DFT results

formula & space group & system & theory & remark & result \\
\hline
full-Heusler ScPd2Sn & - & r2SCAN structure & HSE06 + Boltzmann transport with a constant mean free path & the same calculation in r2SCAN missed its lab check & apparent carrier conc. n_Hall at 295 K (from magnitude of avg. R_H) 1.75 ×10²² cm⁻³; Hall mobility per nm of mean free path at 295 K 2.61 cm²/(V s) \\
beta-Si3N4 & P6_3/m & Mn replacing Si (Mn_Si), charge 0, spin 3/2, about Cs symmetry, nucleus: N with 2 Si at 1.69 to 1.72 Å and 1 Mn at 1.85 Å, 1.85 Å from the atom with the most spin, mean of 2 alike & r²SCAN on HSE06 geometries & in a test radical the isotropic part was over 25% off the all-electron value & a_iso(¹⁴N) 3.25 MHz; ¹⁴N dipolar HFCC A_dip (A∥ = A_iso + 2A_dip) 0.87 MHz \\
Si(100)-p(2×2) + 5.1 F/nm², adsorbed on the bare buckled-dimer surface & - & 1.18 nm² cell & r²SCAN+rVV10 & - & mean Bader charge before modification of surface Si bonded to 1 F of the added atoms -0.02 e; mean net atomic charge (Bader) after modification, surface Si with 1 added F neighbors 0.89 e; pre-modification average Si–Si back-bond distance (bonds that remain unbroken) at surface Si sites that bind 1 added F 2.352 Å; post-modification average Si–Si back-bond distance (unbroken bonds) at surface Si sites with 1 added F 2.376 Å \\
interstitial oxygen near the interface between amorphous HfO2 and the underlying amorphous InGaZnO4 & - & 1.4 Å into the amorphous InGaZnO4 from interface 1, bonded to 1 O at charge +2, bonded to 1 Ga + 3 Zn at charge -2, Fermi level at the VBM of amorphous InGaZnO4, against O2 molecules & HSE06 & one site in one model; includes a wider rearrangement of the stack; the defect moves or rebonds away from this site; not converged with the cell's size; not checked against measurements & E_form(q = +2) -2.15 eV \\
zinc blende GaP & - & W replacing Ga (W_Ga), in its lowest form at each charge & HSE06 & not checked against measurements & CTL (+1/0) referenced to the valence band edge, cell volume changed hydrostatically by -1.5% 1.048 eV; CTL (+1/0) referenced to the valence band edge, cell volume changed hydrostatically by +1.5% 1.084 eV; charge transition level ε(+1/0) relative to the VBM at -2% biaxial strain in the (001) plane, most favorable defect orientation 0.922 eV; charge transition level ε(+1/0) relative to the VBM at +2% biaxial strain in the (001) plane, most favorable defect orientation 0.928 eV; defect level E(+1/0) − E_v in the most stable orientation, uniaxially stressed along [110] to -1% strain 0.991 eV; defect level E(+1/0) − E_v in the most stable orientation, uniaxially stressed along [110] to +1% strain 1.034 eV \\
TiAl & P4/mmm & bound C–vacancy pair, with the vacancy on the Al site,, C next to 4 Ti and 1 Al, including the vacancy's formation, C taken from CH4 with release of H2, removed Al referred to the pure element & RPBE on rescaled r²SCAN geometries & not checked against measurements; run without spin, though r2SCAN would give the crystal moments & solution energy without ZPE correction 3.30 eV; dissolution energy with r2SCAN zero-point correction 2.76 eV \\
SiMe3(OH) adsorbed on amorphous HfO2 with 6.7 OH per nm² & - & coverage 0.84 per nm², intact & r²SCAN+rVV10 & one small patch, and a learned potential made the glass & shortest bond length between an O atom of the adsorbate and an Hf atom of the surface 2.32 Å; r_min(H···O), hydrogen bond O–H···O with adsorbate as H donor 1.68 Å; maximum adsorption-induced O–H bond length change 0.047 Å; maximum adsorption-induced Si–O bond length change 0.024 Å \\
acid dissociation [AuCl(H2O)] ⇌ [AuCl(OH)]⁻ + H⁺ in water & - & - & PBE0-D3(BJ)/SMD//B3LYP-D4 with no outer waters and a literature proton hydration energy & the same calculation in ωB97M-V/SMD missed its lab check; the method's mean absolute error on like measurements is 4.1 log units & acid dissociation exponent at 25 °C 7.1 \\
bare InAs(110) with adsorbed AlMe2Cl & - & coverage 0.64 per nm², intact & RPBE-D3//r²SCAN+rVV10 & the same calculation in r2SCAN+rVV10 missed its lab check; counts from the monomer, though the vapour can be largely dimers & adsorbate binding energy E_b (more negative = stronger binding) -1.32 eV \\
BN & F-43m & C replacing B (C_B), charge +1, no free-carrier scattering, 1e20 defects/cm³ & HSE06 (partly with r²SCAN force constants) + T-matrix and Boltzmann transport & the same calculation in r2SCAN missed its lab check on dopants that give free carriers; the defect's scattering is probably a little low & k_L (T = 200 K) 1720 W/m·K; k_L (T = 400 K) 624 W/m·K; k_L (T = 600 K) 442 W/m·K \\
Cu(100) (clean surface) & - & ordered monolayer of the thiol C12H23F3S (R-SH → RS* + ½ H2, R = 12,12,12-trifluorododecyl) & rev-vdW-DF2 & not checked against measurements; without the metal adatoms that real thiolates bind; a small difference, which magnifies errors & reaction energy per additional molecule as coverage goes from 3.16 to 3.94 nm⁻² (negative if favourable) -2.6 eV; reaction energy per additional molecule as coverage goes from 3.94 to 4.51 nm⁻² (negative if favourable) -1.9 eV \\
polar o-phase (Pca21) Hf0.5Zr0.5O2 (011) film with 8 layers of metal ions and vacuum on both sides & - & polar axis c, Hf and Zr in alternate planes, 1×2 cell, with 1 × (F⁻ added on the positive face and O replaced by F on the negative face) per 75 Å² cell & LDA on r²SCAN+rVV10 geometries & not checked against measurements & bulk energy of the parent phase with respect to monoclinic P21/c bulk 43.3 meV per cation; vacuum level difference between the polar faces (positive minus negative) -0.20 eV \\
bare (100) face of TiN & - & reaction [C4H9S]* + MoOCl4 → Cl* + [C4H9S]MoOCl3 at a full inhibitor layer of butanethiol (bound by BuSH → C4H9S* + ½ H2; 5.6 per nm²), 1.78 nm² cell, gas at 10 Pa & transition-state theory on optB88-vdW//r²SCAN+rVV10 & not checked against measurements; from a constrained structure, not a true saddle; its electronic state is in doubt; the adsorbed precursor is ionized, so this holds only at about one per cell; the products lie above the transition state; the reference layer relaxed to a lower form; the top may be a constrained point on the way into the layer; with estimated vibrations & Arrhenius activation energy of the reaction from the adsorbed state at 400 °C 2.07 eV; log10 of the rate constant from the adsorbed state in s⁻¹ at 400 °C -4.6 \\
oxidation by aqueous HO2⁻ of the Si-Si bond at a (100)-like Si(OH)F-Si edge site of the H-terminated Si10 cage model of silicon & - & 3 further explicit waters, etchant at 1 mol/L, multistep oxidation & ωB97M-V/SMD//B3LYP-D4 & this method missed its lab check; rough, as its top isn't a saddle & gas-phase electronic contribution to the activation free energy at 25 °C 39.4 kJ/mol; implicit-solvent correction to the activation free energy at 25 °C -0.7 kJ/mol; ZPE contribution to ΔG‡ at 25 °C -6.4 kJ/mol; thermal enthalpy part of the Gibbs energy barrier at 25 °C -2.3 kJ/mol; entropic contribution (−TΔS‡) to the Gibbs free energy of activation at 25 °C 7.0 kJ/mol \\
an isolated pair of neutral F and Zr atoms & - & lowest electronic state found, spin-unrestricted & scalar-relativistic r²SCAN & - & net number of unpaired electrons at 1 Å 3; net number of unpaired electrons at 1.1 Å 3; net number of unpaired electrons at 1.2 Å 3; net number of unpaired electrons at 1.3 Å 1; net number of unpaired electrons at 1.4 Å 1; net number of unpaired electrons at 1.5 Å 3 \\
amorphous InGaZnO4 cooled from the melt at 270 K/ps & - & O atom (bonded to 1 In, 2 Ga and 1 Zn; 3.44 Å from the defect) at an O vacancy (charge +2; the missing O was bonded to 2 In and 2 Zn; nearest metals Zn at 1.6 Å, Zn at 1.9 Å, In at 2.5 Å, In at 2.6 Å and Ga at 3.0 Å) & r2SCAN & such values missed their lab check; a learned potential made the glass; includes a lasting rearrangement of the glass & oxygen-17 quadrupolar coupling C_Q 2.69 MHz; quadrupolar asymmetry parameter η_Q 0.34 \\
bare (110) face of molybdenum & - & reaction MoO2Cl2 → MoOCl2* + O* at a full inhibitor layer of HCOOH (bound by HCOOH → CHO2* + ½ H2; 7.2 per nm²), 1.54 nm² cell & r²SCAN+rVV10 & not checked against measurements & final-state energy with products adsorbed, relative to reactants at infinite separation -0.92 eV \\
RhF6* on Rh(111) & - & - & detailed balance with unit sticking on RPBE//rev-vdW-DF2 & the same calculation in rev-vdW-DF2 missed its lab check on binding energies & log10(k_des/s⁻¹) at 200 °C -16.1; log10(k_des/s⁻¹) at 300 °C -10.6; log10(k_des/s⁻¹) at 400 °C -6.7 \\
amorphous oxide of In and Zn in the atomic ratio 1:3 & - & O atom (neighbours Zn at 1.96 Å (which has 4 O), Zn at 2.08 Å (4 O), In at 2.12 Å (6 O), In at 2.37 Å (5 O); 2.51 Å from the defect) at interstitial H (charge -1; as H on metal; nearest metals Zn at 1.7 Å, In at 1.9 Å, Zn at 2.6 Å, Zn at 2.8 Å and Zn at 3.2 Å) & r2SCAN & such values missed their lab check; a learned potential made the glass; usually not the lowest form at this charge & oxygen-17 quadrupolar coupling C_Q 2.66 MHz; quadrupolar asymmetry parameter η_Q 0.75 \\
the gas-phase reaction Hf(MeCp)2(CH3)2 + cyclo[OSiH2OSiH2] → Hf(OSiH2OSiH2CH3)(MeCp)2(CH3) & - & second reactant: a molecular model of a siloxane ring of two Si; surface modeled: silica & r²SCAN-D4//ωB97X-D3(BJ) & not checked against measurements & Δ_rH(298 K) -226.6 kJ/mol \\
Si:Sb (Fd-3m, [Sb] = 2.3×10²⁰ cm⁻³, 0.463% of Si sites) & - & periodic array of neutral dopants, at the undoped r2SCAN lattice, no spin-orbit coupling & TASK on r²SCAN geometries & not checked against measurements & Fermi-surface band velocity as a fraction of the undoped band's, corrected for folding by the dopant superlattice 0.97; Fermi-surface spectral weight of the unfolded band 97 %; projection of the band onto Sb atoms at the Fermi surface 2.8 %; band weight on replaced host atom (undoped, at FS) 0.5 % \\
CH2C on the Hf/N-terminated (100) surface of HfN & - & - & RPBE//rev-vdW-DF2 & the same calculation in rev-vdW-DF2 missed its lab check; the program warned about an electronic state & formation energy (reference species: CH4(g), H2(g)) 3.60 eV \\
alpha-quartz SiO2 & P3_221 & C–H complex (C_O–H_i), in its lowest form at each charge & HSE06 & not checked against measurements & lowest eigenvalue of the elastic dipole tensor in charge state +1, with the Fermi level at the VBM (positive for lattice expansion) -1.2 eV; intermediate principal double-force moment of the defect (elastic dipole, positive = expansive), charge +1, Fermi level at the top of the valence band 0.6 eV; largest principal value of the elastic dipole tensor in charge state +1 with the Fermi level at the VBM (positive for lattice expansion) 3.3 eV \\
CHCHCHCHCHCHCCH adsorbed on Al-terminated θ-CuAl2(001) & - & - & optB88-vdW//rev-vdW-DF2 & the same calculation in rev-vdW-DF2 missed its lab check & formation energy (reference species: CH4(g), H2(g)) 7.96 eV \\
cubic Dy2O3 & - & interstitial Mo (Mo_i) & DD-RSH-CAM & a lower state may be missing; a further charge may be stable; this method missed its lab check & upper limit of the stable charge-state range 6 e; lower end of the stable charge-state range 0.00 e \\
diamond-cubic Ge & - & divacancy (V2) (v_Ge–v_Ge), at the measured lattice, charge -2, spin 1, about C2h symmetry, nucleus: Ge with 4 Ge at 2.45 to 2.52 Å, 2.52 Å from the atom with the most spin, mean of 4 alike & r²SCAN on HSE06 geometries & the ground state is unsure; probably depends on the cell's size; the isotropic part lacks core polarization & isotropic component of the germanium-73 hyperfine tensor -6.43 MHz; ⁷³Ge anisotropic hf coupling A_aniso (A∥ = A_iso + 2A_aniso) -1.01 MHz \\
Si3Ge (P-4m2) with Sn on 0.694% of the Si sites (2.5×10²⁰ cm⁻³) & - & ordered alloy, periodic array of neutral dopants, site beside 2 Si and 2 Ge, at the undoped r2SCAN lattice, site symmetry mm2, no spin-orbit coupling & r2SCAN & not checked against measurements; another form is close in energy, and other methods may prefer it & CB group velocity divided by that of the pristine host, corrected for supercell folding and taken at the level one electron per impurity atom would reach 1; spectral weight retained by the unfolded CB at the energy that one electron per dopant would fill it to 100 %; Sn character of the conduction band at the Fermi level corresponding to one electron per dopant 0.6 %; projected weight of the undoped conduction band on the atom to be replaced, at the level one electron per dopant would reach 0.5 % \\
ZrO2:Ge in the polar orthorhombic phase at 12.5% cation substitution, the dopants filling adjacent (100) cation planes in turn & - & stress-free, Zr28Ge4O64 cell, single domain, axis 1 the long one and 3 along the polarization as counted from fluorite & LDA & not checked against measurements & elastic tensor component C11 359 GPa; elastic tensor component C22 364 GPa; elastic tensor component C33 365 GPa; elastic tensor component C23 131 GPa; elastic tensor component C13 120 GPa; elastic tensor component C12 150 GPa \\
wurtzite GaN doped with 33.3% Dy on the cation sites & - & stress-free, one quasi-random Ga32Dy16N48 cell, single domain & r²SCAN+rVV10 & this method missed its lab check & piezoelectric strain constant d33 14.8 pm/V; piezoelectric strain constant d31 -6.6 pm/V; piezoelectric strain constant d15 -5.8 pm/V; effective d33,f of a film clamped by its substrate, along c 7.70 pm/V \\
MoS2(bottom)/WS2(middle)/MoS2(top) trilayer in AbA BaB AbA registry & - & sites lettered from the bottom, anions in capitals, strained to a common lattice & optB86b-vdW & not checked against measurements & unit-cell parameter 3.164 Å; interlayer binding energy per interface 25.24 meV/Å²; electrostatic potential difference (vacuum above minus vacuum below) 0.0 mV; out-of-plane polarization P_2D (positive upward) 0.000 pC/m \\
gaseous MnCp(OH) & - & name: (cyclopentadienyl)(hydroxo)manganese & ωB97X-D3(BJ) & - & Hirshfeld charge on Mn 0.45 e; q_Hirshfeld(Cp) -0.14 e; net Hirshfeld charge of the hydroxide ligand -0.31 e; Hirshfeld N_α − N_β for the Mn atom 4.60; cyclopentadienyl ligand spin population from Hirshfeld analysis 0.25; unpaired spin population on the hydroxyl ligand from Hirshfeld analysis 0.15 \\
w-AlN & - & Fe replacing Al (Fe_Al), neutral, 5 unpaired electrons, 1e20 defects/cm³, 300 K, relaxation-time approximation & r²SCAN + T-matrix and Boltzmann transport & this method missed its lab check; leaves out scattering by the defect's spin or reorientation & frequency at which the cumulative κ_L reaches 50% of its total 3.5 THz; phonon MFP Λ at κ_cum/κ_L = 50% 520 nm \\